Formula	System	Functional	Remark	Adsorption energy before reaction (negative if bound) [eV]	Reaction energy with the separated reactants as the zero of energy [eV]	Reaction energy relative to the separated reactants, at the most favorable site found [eV]
a-SiO$_{2}$ with 4.1 OH/nm²	etch step (*O)2Si(OH)2 + HF(g) → (*O)SiF(OH)2 + *OH (HF breaking the Si-O back bond), one Si at the site coordinated before the step to O at 1.60, 1.63, 1.64 and 1.64 Å, 1.45 nm² simulation cell	HSE06-D3(BJ)//r2SCAN+rVV10	not checked against measurements; one patch of a glass that a learned potential made; one site of one small amorphous model; the surface is metastable, as it has a lower form	-0.74	-0.46	-0.73